According to revPBE, the (010) facet of Ge$_{2}$STe in Cm (10.1 Å film) has a computed band-gap energy of 0.89 eV.
According to r2SCAN, NaLiTaNbO$_{6}$ in R3 has a computed band-gap energy of 3.63 eV.
At the PBE0@PBE level, the (11$\bar{2}$0) facet of Al$_{2}$PAs in R3m (5.9 Å film) shows a computed band-gap energy of 1.60 eV.
At the HSE06 level, YScTa$_{2}$O$_{8}$ in P1 shows a computed band-gap energy of 4.82 eV.